According to PBEsol+DMFT, Mg₂NiGa₃ (space group Pmm2, #25) (lattice parameters set to Mg₂PdGa₃ values) has a maximum dynamically screened moment of a d shell in the paramagnetic state of 0.075 Bohr magnetons, a largest instantaneous d-shell magnetic moment of 0.944 Bohr magnetons and an effective mass enhancement of 1.147.
At the PBEsol+DMFT level, Ti₃IrGa₅ (space group P6̄2m, #189) (lattice parameters set to Zr₃IrGa₅ values) shows a maximum dynamically screened moment of a d shell in the paramagnetic state of 0.226 Bohr magnetons, a largest instantaneous d-shell magnetic moment of 1.636 Bohr magnetons and an effective mass enhancement of 1.233.